Calculated properties

ordered LaCu2Ge1.5Si0.5 (P-4m2) by DFT (r2SCAN) => σ_abs/V for a small spherical nanoparticle in water at λ = 400–700 nm 15 μm²/μm³, σ_abs/V for a small spherical nanoparticle in water at λ = 700–1350 nm 7.6 μm²/μm³
Y3Cu4Ge2 (P-62m) by DFT (r2SCAN) => σ_abs/V for a small spherical nanoparticle in water at λ = 400–700 nm 15 μm²/μm³, σ_abs/V for a small spherical nanoparticle in water at λ = 700–1350 nm 7.1 μm²/μm³
ZrRuAl2 (P4/mmm) by DFT (r2SCAN) => σ_abs/V for a small spherical nanoparticle in water at λ = 400–700 nm 15 μm²/μm³, σ_abs/V for a small spherical nanoparticle in water at λ = 700–1350 nm 9.0 μm²/μm³
Sc2RuAg3 (P4/mmm) by DFT (r2SCAN) => σ_abs/V for a small spherical nanoparticle in water at λ = 400–700 nm 21 μm²/μm³, σ_abs/V for a small spherical nanoparticle in water at λ = 700–1350 nm 5.0 μm²/μm³
Ti2VPtC (P4/mmm) by DFT (r2SCAN) => σ_abs/V for a small spherical nanoparticle in water at λ = 400–700 nm 11 μm²/μm³, σ_abs/V for a small spherical nanoparticle in water at λ = 700–1350 nm 4.8 μm²/μm³
ZrNiGa5 (P4/mmm) by DFT (r2SCAN) => σ_abs/V for a small spherical nanoparticle in water at λ = 400–700 nm 12 μm²/μm³, σ_abs/V for a small spherical nanoparticle in water at λ = 700–1350 nm 4.8 μm²/μm³
K3Ag2Cl6 (I4/mmm) by r2SCAN+rVV10 => σ_abs/V for a small spherical nanoparticle in water at λ = 400–700 nm 5.0 μm²/μm³, σ_abs/V for a small spherical nanoparticle in water at λ = 700–1350 nm 18 μm²/μm³
ordered NiRh2Ga0.5Al0.5 (P4/mmm) by DFT (r2SCAN) => σ_abs/V for a small spherical nanoparticle in water at λ = 400–700 nm 13 μm²/μm³, σ_abs/V for a small spherical nanoparticle in water at λ = 700–1350 nm 3.1 μm²/μm³